First-principles data

[PET-MAD, by classical dynamics] orthorhombic BeSiN2 (Pna21), temperature: 2400: mean linear thermal expansion coefficient from 300 to 2400 K by molecular dynamics with a universal interatomic potential = 9.2 ×10⁻⁶ K⁻¹
[DD-RSH-CAM with spin-orbit coupling] PtSi3P2 (P1, triclinic): calculated electronic band gap = 0.78 eV
[G₀W₀@HSE06] Ga4SnO7 (Pmn21, orthorhombic): minimum direct G0W0 band gap (HSE06 starting point) = 5.70 eV, smallest vertical gap relative to the band gap Eg, both from HSE06-based G₀W₀ = 0.39 eV
[r2SCAN] Fe5Ga2Si(001) surface (C2/m, monoclinic): surface formation energy = 1.57 J m-2
[r2SCAN] MnNi3Ga (C2/c, monoclinic): calculated electronic band gap = 0.00 eV
[r2SCAN] GdFe2B2 (I4/mmm, tetragonal): atomic volume = 12.3 A^3/atom
[r2SCAN] ScPt7Si2 (I4/mmm, tetragonal): formation energy per atom = -0.94 eV atom⁻¹
[r2SCAN] rock-salt BaS (Fm-3m): shear modulus = 26 GPa, Young modulus = 65 GPa